At the r²SCAN level, CsGaF$_{4}$ [P4/mmm, no. 123] shows an average volume per atom of 16.2 Å^3/atom.